HSE06 hybrid DFT gives a two-dimensional (2D) nanosheet of Mo1 O6 W1 (in-plane εxx = εyy = -0.8%) a computed band gap of 2.62 eV.

SOGGA gives C8H5ClP4 in P-1, #2 a computed band gap of 1.32 eV.

MS-PBEl gives Al2 Cu1 Ni3 in P3m1, #156 (ε_biax = +1.2% in the (11-20) plane) a computed band gap of 0.00 eV.

Experiment gives unstrained Ga2Se3 (β, Cc) a band gap of 1.98 eV (300 K, indirect, optical absorption). DFT (PBEsol) predicts that monoclinic gallium sesquiselenide (uniaxially strained by +1% along [010]) has a computed band gap of 1.05 eV.